DFT results

Crystal  Space group  System  Theory  Remark  Energy of substitution [eV]
O4 Sn2 Ti1  P4_2/mbc  Ir_Sn, 1 out of 8  MACE-MPA-0 (machine-learned potential)  -  3.98
Al2 Ca3 P4  C2/c  Pb_Al, 1 out of 8  SevenNet-l3i5 (machine-learned potential)  -  2.27
Ag1 O2 Pt1  P2/m  Pd_Ag (site 2 of 2), 1 out of 6  r²SCAN  -  0.66
Al1 Au1 Mo1 Ti1  Pmmm  Hf_Ti, 1 out of 8  LDA  doubtful: it includes the strain energy of another functional's geometry  0.21
C5 Nb2 Ti2 W1  R3m  Hf_Nb (site 2 of 2), 1 out of 8  vdW-DF3-opt1  doubtful: it includes the strain energy of another functional's geometry  -0.72
wurtzite ZnO  P63mc  As substituting for Zn, 1 in 24  r2SCAN+rVV10  -  3.54
anticotunnite Mg2Si  -  Ag_Mg (12-fold site), 1 out of 16  PBEsol  -  0.13
In1 Sb3 Sn2  I4/mmm  Te_Sb (next to 1 In and 5 Sn), 1 out of 15  HSE06  doubtful: it includes the strain energy of another functional's geometry  -0.64
Ba5Hf4S13  I4/mmm  Ca substituting for Ba (site 2 of 3), 1 in 10  r2SCAN+rVV10  -  1.72
Si4 Ti3 Zr2  P2_1/c  In_Si (next to 1 Si, 5 Ti and 3 Zr), 1 out of 16  PBEsol  -  2.52
Bi1 Mg14 Mn1  P-6m2  Cd_Mg (next to 2 Bi and 10 Mg), 1 out of 42  PBEsol  -  -0.09
A15 V3Sb  -  Ga_Sb, 1 out of 8  r²SCAN  -  0.29
KBaSb  F-43m  Te substituting for Sb, 1 in 8  PBEsol+D3(BJ)  doubtful: it includes the strain energy of another functional's geometry  -0.15
AgAlTe2  I-42d  Cd substituting for Ag, 1 in 8  r²SCAN  -  0.95
Ge2 Si1  P1  P_Ge (site 2 of 8), 1 out of 16  PET-OMAD-S (machine-learned potential)  -  0.25
Ag2 Ge1 In2 O6  C2/m  N_O (4-fold site), 1 out of 18  r²SCAN  -  4.40
Mn4 Mo1 Ti1  F-43m  Nb_Ti, 1 out of 4  OFR2  -  0.34
Ca7 Sr1  Fm-3m  K_Sr, 1 out of 4  r2SCAN+SOC  -  0.63
Si  Ia-3  Ni substituting for Si, 1 in 64  rVV10  doubtful: it includes the strain energy of another functional's geometry  0.54
Cu1 Mg3 Y2  R-3m  Lu_Y, 1 out of 8  PBEsol  -  0.14
Co1 In1 Sc3  P6_3/mmc  Fe_Co, 1 out of 6  PET-OMat-S (machine-learned potential)  -  0.51
Pb2 S1 Te1  Pmc2_1  In_Pb (6-fold site), 1 out of 16  HSE06  -  0.53
Cu3TeS3F  R3m  Al substituting for Te, 1 in 4  r2SCAN+SOC  -  -3.87
Cd6 S1 Te5  P3m1  Ag_Cd (site 4 of 6), 1 out of 18  HSE06  doubtful: it includes the strain energy of another functional's geometry  1.54